DFT results

| Crystal | Symmetry | Method | Remark | Bulk/shear modulus ratio | Longitudinal elastic wave velocity (vl) [km s⁻¹] | Speed of sound (transverse waves) [km s⁻¹] | Average acoustic velocity [km s⁻¹] | Debye temperature θD [K] | Minimum lattice thermal conductivity [W/m·K] |
|---|---|---|---|---|---|---|---|---|---|
| YbZnIn | P6_3/mmc, hexagonal | r²SCAN | metallic, and in good metals electrons carry most of the heat | 1.42 | 3.48 | 2.10 | 2.32 | 244 | 0.53 |